{"compound": "interstitial H in amorphous In-Ga oxide (In:Ga = 1:5)", "system": "180-atom sample no. 8", "method": "r2SCAN + transition-state theory", "remark": "a learned potential made the glass; not checked against measurements", "proton-to-deuteron diffusion coefficient ratio at 100 °C": 3.1, "proton-to-deuteron diffusion coefficient ratio at 200 °C": 2.6, "proton-to-deuteron diffusion coefficient ratio at 300 °C": 2.2, "proton-to-deuteron diffusion coefficient ratio at 400 °C": 2.0}
{"compound": "interstitial H in amorphous InGaZnO4 of low density (5.24 g/cm³)", "system": "168-atom sample no. 5", "method": "r2SCAN + transition-state theory", "remark": "a learned potential made the glass; not checked against measurements", "proton-to-deuteron diffusion coefficient ratio at 100 °C": 4.7, "proton-to-deuteron diffusion coefficient ratio at 200 °C": 3.1, "proton-to-deuteron diffusion coefficient ratio at 300 °C": 2.4, "proton-to-deuteron diffusion coefficient ratio at 400 °C": 2.0}